Calculated properties

Si₃Ge₃N₈ (Pm) by PET-OMat-S+D3(BJ) (machine-learned potential) → volume 11.4 A^3/atom